Simulation summary

Calculations on Cu2MgSiSe4 (space group I-42m) with r2SCAN + SOC yield an undoped Seebeck coefficient at 900 K in the density-of-states scattering model of -657 uV/K. With r2SCAN+rVV10, we obtain for Sr<sub>6</sub>TeSe<sub>5</sub> (space group C2/m, No. 12) (calculated at 300 K) an upper cut-off frequency enclosing 50% of the integrated spectral thermal conductivity κ(ω) of 57 cm⁻¹ and an upper cut-off frequency enclosing 90% of the integrated spectral thermal conductivity κ(ω) of 108 cm⁻¹. With r²SCAN, we obtain for Ba<sub>2</sub>YAg<sub>5</sub>S<sub>6</sub> (barium yttrium silver sulfide) (space group C2/m, No. 12) a band center of the strongest IR absorption of 166 cm⁻¹, a band strength A of the most intense IR absorption of 968 km/mol, a total integrated IR intensity of 4275 km/mol and a highest longitudinal-optic (LO) polar mode frequency of 334 cm⁻¹. Calculations on HgTl<sub>2</sub>GeTe<sub>4</sub> (space group I-42m, No. 121) with HSE06 + SOC yield an intrinsic σ/τ at room temperature of 0.0038 ×10¹⁸ per Ω m s, an intrinsic σ/τ at 600 K of 0.23 ×10¹⁸ per Ω m s and an intrinsic σ/τ at 900 K of 1.1 ×10¹⁸ per Ω m s.